Within r2SCAN, Ga5ZnSc (space group P4/mmm, tetragonal) (at the lattice parameters of YZnGa5) is found to have a bulk resistivity at room temperature of 27.8 uOhm cm.
InNb2B2 (space group Cmmm, orthorhombic) was studied in r2SCAN, where its bulk resistivity at room temperature equals 33.0 uOhm cm.